Computed values

At the PET-OMat-S (machine-learned potential) level, ordered ScAl0.5Ga0.5 (Fm-3m, #225) shows an enthalpy of formation of -0.50 eV atom⁻¹.
According to WC, HfCuRhIn (F-43m, #216) has an enthalpy of formation of -0.44 eV atom⁻¹.
According to TPSS, AgSc4Zr (P4/mmm, #123) (remark: doubtful: it includes the strain energy of another functional's geometry) has an enthalpy of formation of -0.05 eV atom⁻¹.
At the AM05 level, In2AlN2As (P3m1, #156) shows an enthalpy of formation of -0.18 eV atom⁻¹.
According to HSE06+D3(BJ), Ti3S3Se2Te (P3m1, #156) (remark: doubtful: it includes the strain energy of another functional's geometry) has an enthalpy of formation of -1.17 eV atom⁻¹.
At the r2SCAN+D3(BJ) level, Rb2CuAuO4 (Amm2, #38) shows an enthalpy of formation of -1.00 eV atom⁻¹.
According to SCAN, Na3Ag3Sb2 (R-3m, #166) has an enthalpy of formation of -0.31 eV atom⁻¹.
According to RPA@r2SCAN, TiNi2 (Fd-3m) has an enthalpy of formation of -0.32 eV atom⁻¹.